formula; symmetry; system; method; remark; result
LaBi3; -; (100) thin film, ~9 Å slab cut parallel to {110} of the tetragonal parent structure, with Pb occupying the outermost Bi sites; PBEsol; -; "average nearest-neighbor distance 3.238 Å; distance between the outermost atomic planes 7.534 Å; distance from a substituent to the closest unsubstituted atom of the slab 3.449 Å"
orthorhombic CdZn3Se2Te2; Pmm2; V_Zn⁰ (next to 4 Te), 32-atom supercell, referenced to the pure elements; PBEsol; -; formation energy 2.11 eV
orthorhombic ReCl2Br2; Immm; S_Cl, 1-in-12 replacement; LDA; -; "net spin magnetisation per cell 1.002 μ_B; highest spin moment of any atom 0.810 μ_B"
orthorhombic Ca3Ag2Zn; Cmmm; (100) surface, 12.8 Å slab; HSE06; -; near-Fermi-level density of states (DOS, window half-width ≈ 0.2 eV) 0.692 states/eV per atom
monoclinic Hf2VSnSe8; P2/m; 2D sheet, 1 ML; r2SCAN+D3(BJ); not the ground state; "near-Fermi-level density of states (DOS, window half-width ≈ 0.2 eV) 0.177 states/eV per atom; degree of spin polarisation around E_F 55.69 %"
tetragonal SrCa3Mg4; P4/mmm; Ca_Sr⁰, 32-atom supercell, referenced to the pure elements; PBEsol; -; formation energy -0.08 eV
NiPd3Cu2Sn2; Pmmm; -; HSEsol+SOC; -; "near-Fermi-level density of states (DOS, window half-width ≈ 0.4 eV) 0.355 states/eV per atom; E_mix (ref. Pd2CuSn and Ni2CuSn, both Pmmm) 9.914 meV atom⁻¹"
monoclinic Mn2As2O7; C2/m; (110) surface, 10.4 Å slab; MACE-MPA-0 (machine-learned potential); not the ground state; surface energy per unit area 0.42 J/m^2
tetragonal LaSnSe; I4/mmm; (100) surface, 8.4 Å slab; mBEEF; doubtful: it includes the strain energy of another functional's geometry; surface energy per unit area 0.73 J/m^2
WMoSSe3; Pm; -; LDA; doubtful: it includes the strain energy of another functional's geometry; heat of formation -0.76 eV/atom
ZnIn2; Fm-3m; neutral Zn-on-In antisite, 24-atom cell, Zn-rich; LDA; doubtful: it includes the strain energy of another functional's geometry; formation energy 0.77 eV
triclinic Hg3As2Cl2; P-1; Ge_As, 1-in-10 replacement; HSE06+D3(BJ); -; computed energy separation between the highest filled and lowest empty states 0.000 eV
CrCo2; Cmcm; (001) surface, 9.8 Å film; PBEsol; doubtful; electron work function 5.11 eV
cubic Nb12BiSb3; Fm-3; -; MS2; -; near-Fermi-level density of states (DOS, window half-width ≈ 0.4 eV) 0.674 states/eV per atom
Nb2V2CN3; P3m1; (11-20) surface, 7.2 Å film; r2SCAN+D3(BJ); doubtful; "near-Fermi-level density of states (DOS, window half-width ≈ 0.2 eV) 0.276 states/eV per atom; degree of spin polarisation around E_F 49.29 %; highest spin moment of any atom 1.366 μ_B"
Y2V2O7; Fd-3m; Bi substituting for Y, 1 in 8; mBEEF; -; "near-Fermi-level density of states (DOS, window half-width ≈ 0.4 eV) 0.165 states/eV per atom; degree of spin polarisation around E_F 99.88 %; net spin magnetisation per cell 8 μ_B; highest spin moment of any atom 1.121 μ_B"